Crystal	Symmetry	Case	Theory	Remark	Result
amorphous ZrO2 on amorphous Al2O3	-	O vacancy (charge 0; 0.6 Å into the amorphous ZrO2 from the interface; nearest its centre are Al at 1.8 Å, Zr at 2.0 Å and Zr at 2.2 Å) in a stack	PBEsol on HSE06 geometries	atoms' shifts narrowly missed their lab check; one small model of the interface	change in initial-state Al 2p binding energy caused by the defect at one atom 1.8 Å from its centre 0.00 eV; change in initial-state Zr 3d binding energy caused by the defect at one atom 2.0 Å from its centre -0.30 eV; change in initial-state Zr 3d binding energy caused by the defect at one atom 2.2 Å from its centre -0.27 eV; initial-state contribution to the defect-induced O 1s binding-energy shift ΔEB, averaged over 2 atoms 2.5 Å from the defect center (algebraically lower of 2 distinct shifts at that distance) 0.10 eV; defect-induced O 1s BE shift without final-state effects (mean of 2 atoms 2.5 Å from the defect center, higher signed value of the 2 site types there) 0.24 eV; change in initial-state Zr 3d binding energy caused by the defect at one atom 2.6 Å from its centre -0.12 eV
monoclinic zirconium oxide	-	copper dopant on a zirconium site (CuZr), charge +1, spin 1, about C1 symmetry, nucleus: Zr with 7 O at 2.04 to 2.36 Å, 2.36 Å from the atom with the most spin	r2SCAN on HSE06 geometries	hardly checked against measurements for such a metal; a lower, rearranged state exists; the isotropic part lacks core polarization; in a test radical the isotropic part was over 25% off the all-electron value	axial hyperfine parameter b of ⁹¹Zr (defined by A∥ = a + 2b) -0.31 MHz
am-InGaZnO4	-	O atom (bonded to 2 In and 2 Ga; 3.60 Å from the defect) at interstitial H (charge -1; as H on metal; nearest metals Zn at 1.7 Å, In at 2.1 Å, Zn at 2.9 Å, Ga at 3.0 Å and In at 3.2 Å)	r2SCAN meta-GGA	such values missed their lab check; a learned potential made the glass; usually not the lowest form at this charge; includes a lasting rearrangement of the glass	oxygen-17 quadrupolar coupling C_Q -2.65 MHz; η (EFG) 0.45
zinc-blende aluminium phosphide	-	hydrogen interstitial (H_{i}), charge +1, no free-carrier scattering	r2SCAN + T-matrix and Boltzmann transport	this method missed its lab check on dopants that give free carriers; the defect's scattering is probably a little low; rough, as an atom is too loosely held to be harmonic	critical defect concentration for a 10% drop in κL at 300 K 1.8e+18 cm^-3; critical defect concentration for a 50% drop in κL at 300 K 4.9e+19 cm^-3
Ta(NH)I4(ads) → TaI4(ads) + NH(ads) on ε-TaN(10-11) (N termination)	-	-	RPBE//rev-vdW-DF2	this method puts whole depositions too far uphill	reaction energy with each species adsorbed separately -0.23 eV
orthorhombic tritantalum pentanitride	-	boron interstitial (B_{i})	r2SCAN with HSE06 band edges + a hydrogenic model with r2SCAN's band mass	a lower state may be missing	triple donor level (+3/+2) above Ev 2.24 eV; triple donor level (+3/+2) below Ec 0.03 eV; double donor level (+2/+1) above Ev 2.26 eV; double donor level (+2/+1) below Ec 0.01 eV; donor level (+1/0) above Ev 2.27 eV; donor ionization energy (+1/0) 0.00 eV
gas-phase reaction ZnH(NEt2) → Zn + HNEt2	-	-	transition-state theory on PBE0-D3(BJ)	not checked against measurements	log10 of the high-pressure-limit rate constant in s⁻¹ at 200 °C -13.7; log10 of the high-pressure-limit rate constant in s⁻¹ at 300 °C -8.9; log10 of the high-pressure-limit rate constant in s⁻¹ at 400 °C -5.6
single Hf atom on freestanding 1H-WSe2 monolayer with one Se vacancy in the top Se layer	-	-	HSE06+rVV10 on r2SCAN+rVV10 geometries	not checked against measurements; from below, a trap on the path costs more to leave; assumes that the spin changes freely; leaving the opening costs more	crossing barrier from the upper face to the lower face, with the landed adatom as initial state 4.86 eV; permeation barrier through the sheet from the lower side, relative to the adsorption site where the atom lands 0.33 eV
gas-phase reaction SnMe3(iBu) → SnHMe3 + Me2C=CH2	-	-	PBE0-D3(BJ)	not checked against measurements	HTS − H_reactants at 298 K, single step 286.5 kJ mol⁻¹; molar entropy of activation for one step at 298 K and 1 bar -12 J/(mol K)
loss of one Cl atom from adsorbed SiClF to the Ni/Si-terminated NiSi(111) surface, leaving SiF* and Cl*	-	-	RPBE//rev-vdW-DF2	no saddle, as the path falls straight to the products	ΔE_max of the proposed path vs. adsorbed reactant 0.43 eV
ZnBr2 (zinc dibromide)	I41/acd	-	rev-vdW-DF2	not checked against measurements	ΔHf (from solid Zn and Br₂ gas) -1.1 eV atom⁻¹
SiOCH, modeled as methylated amorphous SiO2 with 2.8 Si-CH3 and 1.4 OH per nm²	-	reaction O-H* + Hf(MeCp)2Me(OMe) → O-Hf(MeCp)2(OMe)* + CH4 (Hf(MeCp)2Me(OMe) = methoxo(methyl)bis(methylcyclopentadienyl)hafnium), 1.45 nm² cell	r2SCAN+rVV10	one patch of a glass that a learned potential made; the slab may have a lower form	d_Hf-O (new bond, product state) 1.99 Å
heavily molybdenum-doped SnO2 (P42/mnm) with 2.08% tin-site substitution (5.7×10²⁰ cm⁻³)	-	periodic array of neutral dopants, at the undoped r2SCAN lattice, no spin-orbit coupling	TASK on r2SCAN geometries	the same calculation in HSE06 missed its lab check; other states lie between the host-like edges	calculated doped-minus-undoped band gap difference using the host-like band edges 0.070 eV
W (110), bare	-	reaction Mo(MeCp)(CO)2(NO) → Mo(MeCp)(CO)(NO)* + CO* (Mo(MeCp)(CO)2(NO) = dicarbonyl(methylcyclopentadienyl)(nitrosyl)molybdenum) at a full inhibitor layer of acetic acid (bound by AcOH → C2H3O2* + ½ H2; 7.4 per nm²), 1.48 nm² cell	optB88-vdW//r2SCAN+rVV10	not checked against measurements; a product has no bond to the surface, and might desorb; the inhibitors move aside, over an unknown barrier	ΔEr for forming the adsorbed products from the non-interacting reactants 1.21 eV
TiHCl2 + Cl channel of gas-phase TiHCl3 dissociation	-	-	ωB97M-V//ωB97X-D3(BJ)	not checked against measurements	BDE at 0 K 3.99 eV
gas-phase ligand-exchange reaction MoOF4 + SiH(CH3)3 → MoH(O)F3 + SiF(CH3)3	-	-	r2SCAN-D4//ωB97X-D3(BJ)	not checked against measurements	heat of reaction ΔH at 298 K -26.5 kJ mol⁻¹
In-Ga-Zn oxide (amorphous, 1:4:1 metal atomic ratio)	-	Ga atom (neighbours O at 1.88, 1.89 and 1.93 Å; nearest metal Zn at 2.98 Å; 1.85 Å from the defect) with the most spin in its sphere at an O vacancy (charge +1; the missing O was bonded to 1 In and 3 Ga; nearest metals Ga at 1.8 Å, Ga at 2.1 Å, Ga at 2.5 Å, In at 2.5 Å and Ga at 3.2 Å)	r2SCAN meta-GGA	not checked against measurements; a learned potential made the glass; this method's Ga and In couplings were 30 to 70% too small in two measured radicals; the isotropic part lacks core polarization; this form is never the stable one in HSE06	⁶⁹Ga isotropic hyperfine coupling constant 3405 MHz; smallest-magnitude principal value of the ⁶⁹Ga hyperfine tensor 3325 MHz; intermediate-magnitude ⁶⁹Ga A-tensor principal component 3327 MHz; ⁶⁹Ga HFC tensor principal value of greatest magnitude 3563 MHz
gas-phase dissociative electron attachment e⁻ + GaMe(OMe)2 → Ga(OMe)2⁻ + CH3	-	-	PBE0-D3(BJ)//ωB97X-D3(BJ)	not checked against measurements	thermochemical threshold at 0 K 1.02 eV
gas-phase reaction SnH2I2 → SnHI2 + H	-	-	a collision-limit estimate on CCSD(T)//PBE0-D3(BJ)	not checked against measurements	maximum possible log10 k∞ at 200 °C, k∞ in s⁻¹ -15.0; maximum possible log10 k∞ at 300 °C, k∞ in s⁻¹ -9.4; maximum possible log10 k∞ at 400 °C, k∞ in s⁻¹ -5.5
Si (elemental silicon)	Fd-3m	Ag interstitial at the (111) intrinsic stacking fault, charge +1, relative to its lowest site in the bulk	HSE06 on r2SCAN geometries (VASP)	not checked against measurements	site energy ΔE for 6-fold Si coordination, 1.6 Å from the central plane of the planar defect -0.266 eV
transition state in the aqueous cleavage of the Hf-O bond of Hf(OH)3-OY(OH)2(H2O) (a cluster model of doped or mixed HfO2) by OH⁻	-	3 further explicit waters, etchant at 1 mol/L, hydrolysis; at this point: Hf-O breaks	B3LYP-D4/C-PCM	-	Hf-O bond distance (bond to the leaving group) 3.219 Å; magnitude of the unstable-mode frequency 93 1/cm
[NbO(C2H6O7P2)(OH)(H2O)2](aq)	-	distorted octahedral, singlet, ligand bound by 2 phosphoryl O, protonated at alcohol O and phosphoryl O ×2; ligand, in any protonation state: 1-hydroxyethane-1,1-diphosphonate	ωB97M-V/SMD//B3LYP-D4 with no outer waters	-	orbital energy of the HOMO -10.154 eV; orbital energy of the possibly diffuse LUMO 0.187 eV; ΔG_solv (implicit solvent) -216.6 kJ mol⁻¹; molecular dipole moment 13.27 D
the 180° domain wall on (10-10) in wurtzite CdSe	-	the zigzag inversion boundary IDB*	HSE06 on r2SCAN+rVV10 geometries	not checked against measurements	σDW 88.3 mJ/m²; domain-wall migration barrier per unit area 168.8 mJ/m²
AuCu3-type MgPd3	-	-	DFT (PBEsol)	-	lattice parameter along the a axis 3.9062 Å